crystal  symmetry  system  method  result
KLaRbTe$_4$Y  P2/m, no. 10  +0.8% (001) biaxial strain  PBEsol  strain energy 0.774 meV atom⁻¹; average in-plane stress (tensile positive) 0.415 GPa
Cl$_5$Fr$_2$OW  I4mm, no. 107  biaxially strained by +3% in the (001) plane, cell otherwise fixed  SG4  strain energy 2.460 meV atom⁻¹; average in-plane stress (tensile positive) 0.440 GPa
MgS$_3$Zn$_2$  I$\bar{4}$m2, no. 119  shear strain of +1.5% between the [001] and [110] directions  PBEsol  strain energy 0.507 meV atom⁻¹; shear stress τ 0.532 GPa
ilmenite MgO$_3$Ti  -  +1% (11$\bar{2}$0) biaxial strain  rigid-ion Morse (force field)  strain energy 1.980 meV atom⁻¹; average in-plane stress (tensile positive) 2.959 GPa